Simulation summary

compound & system & method & remark & ¹¹⁵In quadrupolar coupling constant C_Q [MHz] \\
\hline
reduced-density amorphous InGaZnO$_{4}$ (ρ = 5.53 g cm⁻³) & In atom (bonded to 5 O; 4.00 Å from the defect) at an O vacancy holding one H (charge +1; as H on metal; the missing O was bonded to 1 Ga and 2 Zn; nearest metals Zn at 2.1 Å, Ga at 2.2 Å, Zn at 2.5 Å, Zn at 3.3 Å and Ga at 3.8 Å) & HSE06 on r2SCAN geometries & such values missed their lab check, which had only other elements; a learned potential made the glass; includes a lasting rearrangement of the glass & -268 \\